DFT results

r²SCAN run on MgPbP2 in #122 finished: elastic constant C13 = 44.60 GPa, elastic constant C33 = 77.16 GPa, elastic constant C44 = 35.65 GPa, Poisson's ratio (Hill average) = 0.300, longitudinal speed of sound in a polycrystal = 4.381 km/s, transverse speed of sound in a polycrystal = 2.340 km/s